Computed values

## KB2NbO6 (space group R-3)
DFT-PBEsol results
remark: without LO-TO splitting
ω_max(Γ): 1211 cm⁻¹

## MgCd3Se2Te2 (space group Cmm2)
PET-OMat-S (machine-learned potential) results
remark: without LO-TO splitting
ω_max(Γ): 256 cm⁻¹